DFT results

Crystal; Space group; Functional; Atomic volume [Å³/atom]
B2CuF8; C2/m, monoclinic; r²SCAN+U+rVV10; 11.2